Calculated properties

Crystal, Symmetry, Theory, min. Ce–1NN distance [Å], Longest center-to-vertex distance in the Ce coordination polyhedron [Å]
monoclinic Ce₂Pt₂CdPb, No. 8, DFT (PBE), 2.817, 2.984
monoclinic CeHf₃Si₄, No. 6, DFT (r2SCAN), 2.829, 3.061